Simulation summary

PET-OMAD-S+D3(BJ) (machine-learned potential) run on Mg1 O3 Si1 [C2/m] finished: lowest optical phonon at the zone centre (negative if imaginary) = 160.6 cm⁻¹, mean lattice thermal conductivity at 300 K = 30.10 W/(m K), mean lattice thermal conductivity at 300 K with a single isotope of each element = 30.83 W/(m K); vs observed: Mg1 O3 Si1 (enstatite, Pbca): thermal conductivity = 4.47 W/(m K) (293 K)
HSE06 hybrid DFT run on Au1 Zn4 [I4/mmm] finished: lowest optical phonon at the zone centre (negative if imaginary) = 72.16 cm⁻¹
GGA-PBEsol run on Ba1 In1 Mg1 Sn2 [I-4m2] finished: lowest optical phonon at the zone centre (negative if imaginary) = 46.74 cm⁻¹
GGA-PBEsol run on MgPb2Sn2Te5 [Imm2] finished: lowest optical phonon at the zone centre (negative if imaginary) = 32.19 cm⁻¹